Computed values

Mo(110), with half a layer of O in threefold hollows (2×1), surface Mo atom (bonded to H, O and 10 Mo, and to Ge of the adsorbate; 1.1 Å below the adsorbate-free surface's top heavy atom; one of 2 alike) beside reacted GeH4 (split into GeH3 (on Mo) and H (on Mo)), coverage 0.89 per nm² / r2SCAN+rVV10 (remark: other products may be lower) / d_Mo-H: 1.91 angstrom / d_Mo-O: 2.10 angstrom / smallest bond length d(Mo–Mo): 2.61 angstrom / length of the longest molybdenum–molybdenum bond: 3.21 angstrom / interatomic distance of the Mo-Ge bond (substrate to adsorbate): 2.74 angstrom